* TaIr2Ni [P4/mmm]: PET-OMat-S (machine-learned potential) C44 172.7 GPa, Voigt-Reuss-Hill Poisson ratio ν_VRH 0.273, polycrystalline P-wave velocity 5.041 km/s, polycrystalline shear wave velocity 2.815 km/s, θD^el 384.2 K
* GaAl4P3As2 [R3m]: MACE-MPA-0 (machine-learned potential) C44 35.86 GPa, Voigt-Reuss-Hill Poisson ratio ν_VRH 0.298, hardness (Vickers, empirical estimate) 6.137 GPa, polycrystalline P-wave velocity 6.625 km/s, polycrystalline shear wave velocity 3.557 km/s, θD^el 423.7 K
* Mg3Al2Se6 [R3]: PET-OMat-S (machine-learned potential) C44 15.65 GPa, Voigt-Reuss-Hill Poisson ratio ν_VRH 0.285, polycrystalline P-wave velocity 4.174 km/s, polycrystalline shear wave velocity 2.290 km/s, θD^el 253.1 K
* ZnTiTa [P4/nmm]: MACE-MPA-0 (machine-learned potential) C44 43.09 GPa, Voigt-Reuss-Hill Poisson ratio ν_VRH 0.354, polycrystalline P-wave velocity 3.982 km/s, polycrystalline shear wave velocity 1.891 km/s, θD^el 247.7 K
* Fe2Co3Ge [P-3m1]: MACE-MPA-0 (machine-learned potential) C44 81.69 GPa, Voigt-Reuss-Hill Poisson ratio ν_VRH 0.306, polycrystalline P-wave velocity 6.267 km/s, polycrystalline shear wave velocity 3.314 km/s, θD^el 485.3 K
* Ni2GaGe [P6_3/mmc]: MACE-MPA-0 (machine-learned potential) C44 12.09 GPa, Voigt-Reuss-Hill Poisson ratio ν_VRH 0.384, polycrystalline P-wave velocity 4.624 km/s, polycrystalline shear wave velocity 2.006 km/s, θD^el 284.2 K
* Ba2Ag2AsSb [P-6m2]: PET-MAD-S 1.6 (machine-learned potential) C44 28.04 GPa, Voigt-Reuss-Hill Poisson ratio ν_VRH 0.229, polycrystalline P-wave velocity 3.675 km/s, polycrystalline shear wave velocity 2.179 km/s, θD^el 231.7 K
* KLi2P [R3m]: PET-OMat-S (machine-learned potential) C44 2.68 GPa, Voigt-Reuss-Hill Poisson ratio ν_VRH 0.243
* Sn2Si3Ge5 [R3m]: DFT (PBEsol) C44 37.66 GPa, Voigt-Reuss-Hill Poisson ratio ν_VRH 0.249, hardness (Vickers, empirical estimate) 5.877 GPa, polycrystalline P-wave velocity 4.965 km/s, polycrystalline shear wave velocity 2.869 km/s, θD^el 328.5 K
* In3AlP3Bi [R3m]: PET-OMAD-S (machine-learned potential) C44 21.45 GPa, Voigt-Reuss-Hill Poisson ratio ν_VRH 0.314, polycrystalline P-wave velocity 4.125 km/s, polycrystalline shear wave velocity 2.150 km/s, θD^el 239.7 K
* AuInSn2 [P4/mmm]: PET-OMat-S (machine-learned potential) C44 17.67 GPa, Voigt-Reuss-Hill Poisson ratio ν_VRH 0.393, polycrystalline P-wave velocity 2.782 km/s, polycrystalline shear wave velocity 1.167 km/s, θD^el 134.2 K
* Ta3Cr2 [R-3m]: PET-OMat-S (machine-learned potential) C44 75.83 GPa, Voigt-Reuss-Hill Poisson ratio ν_VRH 0.376, polycrystalline P-wave velocity 4.476 km/s, polycrystalline shear wave velocity 1.996 km/s, θD^el 268.3 K